First-principles data

1. Hf₀.₅Zr₀.₅O₂ + 3.12 at.% Ba (cation basis), orthorhombic Pbca, antipolar, with 1.56% of O sites empty to balance the dopant charge, in-plane lattice fixed to the polar phase's (001) plane at +3% biaxial strain, most stable orientation of this phase, one Zr₁₆Hf₁₅BaO₆₃ special quasirandom structure: r²SCAN+rVV10 effective coordination number (ECN) of Ba 7.4, d_mean(Ba), bond length 2.663 Å, effective coordination number (ECN) of Hf 6.6, d_mean(Hf), bond length 2.145 Å, effective coordination number (ECN) of Zr 6.6, d_mean(Zr), bond length 2.164 Å
2. P42/nmc tetragonal Hf₀.₅Zr₀.₅O₂ containing 6.25% barium and 6.25% tungsten on the metal sites, zero external stress, random alloy modelled by one Hf₁₄Zr₁₄Ba₂W₂O₆₄ SQS: r²SCAN+rVV10 (remark: the tetragonal cell is distorted, and is tetragonal only on average) effective coordination number (ECN) of Ba 7.9, d_mean(Ba), bond length 2.562 Å, effective coordination number (ECN) of Hf 6.4, d_mean(Hf), bond length 2.126 Å, effective coordination number (ECN) of Zr 6.7, d_mean(Zr), bond length 2.159 Å